When a Fe dopant on an In site (Fe(In)) (next to 2 P and 2 Sb) in ordered InP0.75Sb0.25 (space group Pmm2) (site fraction 1/16) is calculated with MS1 (remark: doubtful: it includes the strain energy of another functional's geometry), the ΔE_sub is 1.0 eV.
We ran SevenNet-l3i5 (machine-learned potential) on Zn substituting for Ga (3-fold site) in MoGa3 (space group P42/mnm) (1 in 24) and found that its ΔE_sub is 0.4 eV.